Computed values

PBEsol predicts that Ti4Ge2Ni5Si (C2) has an energy of formation of -0.45 eV/atom.